First-principles data

[DD-RSH-CAM] α-arsenic(III) telluride (C2/m), boron-on-arsenic substitution (BAs), Wyckoff letter i, multiplicity 4, bonded to 6 Te, mean bond length 2.88 Å (remark: this charge state isn't settled): d_min(B–Te), q = 0 = 2.24 Å, off-center displacement of B (charge state 0) = 1.10 Å
[DFT-HSE06] cubic zinc telluride, boron interstitial defect (Bᵢ) (remark: this charge state isn't settled): d_min(B–Te), q = +3 = 2.17 Å, d_min(B–Zn), q = +1 = 1.94 Å, d_min(B–Zn), q = 0 = 2.07 Å, d_min(B–Zn), q = -1 = 2.01 Å